Calculated properties

According to MEAM (force field), Pt2Al3 [P-3m1] (+2.4% uniaxial strain along [0001]) has a minimum optical phonon frequency ω_min at the Γ point (imaginary modes negative) of 128.5 cm⁻¹. At the PBEsol level, orthorhombic HfSiO4 [No. 47] shows a minimum optical phonon frequency ω_min at the Γ point (imaginary modes negative) of -231.3 cm⁻¹, a mean high-frequency relative permittivity of 4.449 and a mean long-wavelength refractive index of 2.109. As measured, HfSiO4 (phase not stated) has an electronic permittivity of 3.8. According to PET-MAD-S 1.6 (machine-learned potential), tetragonal Au3Li4Sb [No. 139] has a minimum optical phonon frequency ω_min at the Γ point (imaginary modes negative) of 43.56 cm⁻¹. At the SG4 level, cubic RuNbLiSi [No. 216] shows a minimum optical phonon frequency ω_min at the Γ point (imaginary modes negative) of 240.0 cm⁻¹, a mean high-frequency relative permittivity of 24.52, a mean long-wavelength refractive index of 4.952 and an optical anisotropy Δn (ne − no) of 0.000.